When IrTe2 in C2/m (no spin) is calculated with r²SCAN+rVV10, the formation energy is -0.34 eV per atom.
We ran r²SCAN+rVV10 on CuMnOSe in P63mc and found that its formation energy is -0.93 eV per atom.
When LiSc2VN4 in P2_1/c, #14 (non-spin-polarized) is calculated with DFT (r2SCAN), the formation energy is -1.54 eV per atom.
We ran r²SCAN+U on Cu5O4 in P-1 and found that its formation energy is -0.69 eV per atom.
When Cu2SiO4 in I4_1/amd, #141 is calculated with r²SCAN+U, the formation energy is -1.75 eV per atom.
When Ba2Ga2Se5 in C2/c, #15 is calculated with DFT (r2SCAN), the formation energy is -1.52 eV per atom.
We ran r²SCAN+rVV10 on K2Tl2Bi in C2/c, #15 and found that its formation energy is -0.27 eV per atom.
When MnTiTe2 in P-3m1, #164 is calculated with r²SCAN+rVV10, the formation energy is -0.44 eV per atom.
We ran hybrid DFT (HSE06) on MgBe3O4 in Cmc2_1, #36 and found that its formation energy is -2.78 eV per atom.
We ran DFT (r2SCAN) on ScNi2B2C in I4/mmm, #139 and found that its formation energy is -0.54 eV per atom.
When ZrTi2Ru in F-43m is calculated with DFT (r2SCAN), the formation energy is -0.29 eV per atom.
We ran DFT (r2SCAN) on RbSrSnNbO6 in F-43m, #216 and found that its formation energy is -2.59 eV per atom.
When Nb2FeCo in C2/m, #12 is calculated with DFT (r2SCAN), the formation energy is -0.05 eV per atom.
We ran DFT (r2SCAN) on Rb3AgO in Pm-3m, #221 and found that its formation energy is -0.58 eV per atom.
We ran r²SCAN+rVV10 on TiO(NO3)2 in C2/c, #15 and found that its formation energy is -1.15 eV per atom.
We ran DFT (r2SCAN) on Ba2CaRuSb3 in P2_1/m, #11 and found that its formation energy is -0.94 eV per atom.
When AuGeNbO5 in P2_1/c, #14 is calculated with DFT (r2SCAN), the formation energy is -1.86 eV per atom.
We ran r²SCAN+U on CrMo2F9 in Cmcm, #63 and found that its formation energy is -2.86 eV per atom.
We ran DFT (r2SCAN) on Ge3MoN3 in C2/c and found that its formation energy is -0.18 eV per atom.
We ran r²SCAN+U on AgFe4F14 in C2/c, #15 and found that its formation energy is -2.42 eV per atom.
We ran DFT (r2SCAN) on TlAuHfO5 in P1, #1 and found that its formation energy is -1.69 eV per atom.
When LaNi2Au3Sb4 in P2_1/m, #11 is calculated with r²SCAN+rVV10, the formation energy is -0.38 eV per atom.
When Co5Al2Te3 in P4/mmm is calculated with r²SCAN+rVV10, the formation energy is -0.09 eV per atom.
When Mn2Pd in Cmcm is calculated with r²SCAN+rVV10, the formation energy is -0.34 eV per atom.